Computed values

crystal	symmetry	case	theory	remark	shortest Al-N distance (among the unstrained crystal's neighbours, at the highest stress) [Å]	longest Al-N distance (among the unstrained crystal's neighbours, at the highest stress) [Å]
AlN	P63mc	wurtzite structure, in shear on (11-20) along [0001], other stresses relaxed	DFT-r2SCAN	past the first instability in r2SCAN	1.86	1.99